Computed values

Task: estimate the r2SCAN + transition-state theory with r2SCAN vibrations result for a missing silicon atom on the C11b WSi2(110) surface terminated by a mixed silicon–tungsten layer (non-reconstructed surface) (remark: this method missed its lab check on pure metals' adatoms; this ideal face wouldn't be stable in equilibrium; may not be converged with the cell's size).
Answer: common logarithm of the surface mass-transport product δD (cm³/s) for diffusion along [-110] in stoichiometric material at 100 °C -38.5, common logarithm of the surface mass-transport product δD (cm³/s) for diffusion along [-110] in stoichiometric material at 300 °C -28.7 and common logarithm of the surface mass-transport product δD (cm³/s) for diffusion along [-110] in stoichiometric material at 400 °C -25.9

Q: What does r2SCAN meta-GGA give for S trapped at a vacancy of Ti in Si2Ti (Cmcm, orthorhombic) (S adjacent to 8 Si)?
A: The smallest ħω of the three localized S modes in a rigid host lattice is 27 meV, the S LVM energy (middle of 3 modes, fixed host) is 27 meV and the highest vibrational mode energy ħω of S (host atoms fixed) is 43 meV.

Task: estimate the HSE06 on r2SCAN geometries result for an O atom (bonded to 2 In and 1 Ga; 2.99 Å from the defect) at an O vacancy with one H 4.3 Å away (charge +1; as H on metal; the missing O was bonded to 1 In and 2 Ga; the metals nearest to the vacant site are Ga at 1.9 Å, In at 2.0 Å, Ga at 2.3 Å, In at 2.9 Å and Ga at 3.5 Å) in indium gallium oxide (amorphous, 1 In per 2 Ga) (remark: such values missed their lab check; a learned potential made the glass).
Answer: ¹⁷O QCC (C_Q) 5.26 MHz

Task: estimate the DD-PBE0 result for low-density amorphous InGaZnO4 (4.75 g/cm³) with one O atom replaced by Cl (remark: a learned potential made the glass; not checked against measurements; the sites that gave a value needn't be typical).
Answer: site-to-site standard deviation of the oxygen vacancy filling energy (from ½Cl2, charge 0 → +1, E_F at the conduction band minimum) 0.42 eV